Simulation summary

When S on the Br site (S(Br)) in tetragonal Cs₂TaBrI₅ (I4mm) (1 in every 4 substituted) is calculated with r²SCAN, the substitution energy is -0.14 eV.
When N substituting for O (site 3 of 4) in Ti6O7 (C2/m) (1 in 14) is calculated with r²SCAN+D3(BJ)-ATM, the substitution energy is 2.80 eV.
When Si substituting for Ga in Sc2ZnGa (P4/mmm) (1 in 8) is calculated with LDA (remark: doubtful: it includes the strain energy of another functional's geometry), the substitution energy is -0.10 eV.
We ran r²SCAN+rVV10 on Pd on the Cu site (Pd(Cu)) in orthorhombic Rh₂PtCuAl₈ (C222) (1 in every 4 substituted) and found that its substitution energy is -1.10 eV.
When W on the In site (W(In)) in rock-salt indium(II) selenide (Fm3̄m) (1 in every 16 substituted) is calculated with GGA-PBEsol (remark: doubtful), the substitution energy is 1.48 eV.
When Tl on the Sn site (Tl(Sn)) in rock-salt stannous selenide (1 in every 16 substituted) is calculated with r²SCAN (remark: doubtful), the substitution energy is -0.16 eV.
When Au on the Mg site (Au(Mg)) (next to 4 Ag and 4 Mg) in cubic Mg₂LaAg (F4̄3m) (1 in every 16 substituted) is calculated with PET-OMat-S (machine-learned potential) (remark: doubtful), the substitution energy is -0.44 eV.
When Cd on the Mg site (Cd(Mg)) in tetragonal Li₂Mg₂BiAs (P4̄m2) (1 in every 8 substituted) is calculated with vdW-DF3-opt2 (remark: doubtful: it includes the strain energy of another functional's geometry), the substitution energy is 0.77 eV.